Computed values

monoclinic scandium vanadate (ScVO<sub>4</sub>) (space group P2/c), (010) slab / r2SCAN+rVV10 / semilocal ionisation energy 7.89 eV / semilocal electron affinity 5.69 eV
Mg4W3TeO16 (space group C2) / HSE06 / energy of formation -2.20 eV/atom
monoclinic AlNiO<sub>2</sub> (space group C2/m) / r2SCAN / shear modulus 98 GPa / Young's modulus 250 GPa
rhombohedral IrMg<sub>2</sub>Si (space group R3m) / r2SCAN / energy of formation -0.53 eV/atom
LuAlO3 (space group P63cm) / HSE06 / theoretical band gap 5.60 eV
orthorhombic Th<sub>2</sub>CaN<sub>3</sub>F (space group Cmcm) / r2SCAN+rVV10 / density 7.86 g/cm³ / energy above competing phases 214 meV/atom / cohesive energy 6.45 eV/atom
tetragonal Sn<sub>8</sub>ZnSr<sub>7</sub>O<sub>24</sub> (space group P-4m2) / r2SCANh / theoretical band gap 3.32 eV
tetragonal BeCu<sub>2</sub>SiTe<sub>4</sub> (space group I-4) / r2SCAN+rVV10 / volume 24.7 Å³/atom
ZrW2O8 (space group P21/m) / r2SCAN+rVV10 / energy of formation -2.62 eV/atom
rhombohedral La<sub>3</sub>BaSbTe<sub>3</sub> (space group R3m) / r2SCAN+rVV10 / density 6.11 g/cm³ / energy above competing phases 16 meV/atom / cohesive energy 4.99 eV/atom / states at Fermi level 0.42 per eV per atom
cubic AuPd<sub>7</sub> (space group Fm-3m) / r2SCAN / energy of formation -0.02 eV/atom
orthorhombic sodium cuprate(III) (NaCuO<sub>2</sub>) (space group Cmcm) / r2SCAN / density 3.82 g/cm³ / cohesive energy 3.81 eV/atom
Sr2Sc7Hf2In3C3O2 (space group Pmm2) / r2SCAN / bulk modulus 76 GPa
Mg13Hg4Al12 (space group I-43m), (211) surface / r2SCAN / surface energy 0.73 J/m2
monoclinic GaEu<sub>3</sub>O (10-1) (space group P2<sub>1</sub>/m) / r2SCAN / surface energy 0.64 J/m2
L21 AlFeNi<sub>2</sub> / r2SCAN / density 7.17 g/cm³ / energy above competing phases 48 meV/atom / cohesive energy 4.74 eV/atom / states at Fermi level 0.96 per eV per atom
rhombohedral TlIn<sub>3</sub>B<sub>4</sub>O<sub>12</sub> (01-12) (space group R-3c) / band alignment in G0W0 (on r2SCAN's bands) / ionisation energy by G0W0 8.89 eV / electron affinity by G0W0 at the most stable face 4.34 eV
rhombohedral ThKAsSe (space group R3m) / r2SCAN / energy of formation -1.59 eV/atom
rhombohedral Rh<sub>3</sub>Te<sub>8</sub> (10-11) (space group R-3), slab: large / RPBE / adsorption energy of H by RPBE -0.17 eV / adsorption energy of CH3 by RPBE 0.78 eV / adsorption energy of H less that of CH3 by RPBE -0.95 eV
orthorhombic Ca<sub>2</sub>Cs<sub>2</sub>SbAs (space group Pmma) / HSE06 / theoretical least direct gap 2.27 eV / theoretical band gap with spin-orbit coupling 2.07 eV
Cu11Hg6BeAlSn5Te24 (space group P1) / HSE06 / net moment 0.00 μB/atom
tetragonal CrLu<sub>2</sub>O<sub>6</sub> (space group I-42m) / r2SCAN / volume 12.8 Å³/atom
hexagonal NbInN<sub>2</sub> (space group P6<sub>3</sub>/mmc), elements: metals / r2SCAN / energy of the cheapest swap of two unlike atoms 2.72 eV
Ba3SbTe (space group P3m1) / r2SCAN+rVV10 / density 4.36 g/cm³ / energy above competing phases 157 meV/atom / cohesive energy 3.77 eV/atom